According to scalar-relativistic r2SCAN, a neutral N atom interacting with a neutral Fe atom in vacuum (most stable electronic state found within the spin-unrestricted approach) has a ⟨S**2⟩ at r = 0.9 Å of 0.75, a ⟨S**2⟩ at r = 1 Å of 0.75, a ⟨S**2⟩ at r = 1.1 Å of 0.75, a ⟨S**2⟩ at r = 1.2 Å of 0.75, a ⟨S**2⟩ at r = 1.3 Å of 3.77 and a ⟨S**2⟩ at r = 1.4 Å of 3.82.